DFT results

compound & space group & system & theory & remark & net spin moment of the cell [μB] & largest spin moment on one atom [μB] \\
\hline
InGa$_{2}$Al$_{4}$N$_{7}$ & R3m, rhombohedral & neutral vacant Al site (site 3 of 4), supercell of 42 atoms & optB88-vdW & doubtful: the moment doesn't fit the electron count, so bands are partly filled on this k-mesh & 2.75 & 0.439 \\
ordered InTe$_{0.375}$Se$_{0.5}$S$_{0.125}$ & P3m1, trigonal & substitutional P impurity at the Se site (site 3 of 4), on 1 of 12 sublattice sites & r2SCAN+D3(BJ) & doubtful: the moment doesn't fit the electron count, so bands are partly filled on this k-mesh & 0.556 & 0.130 \\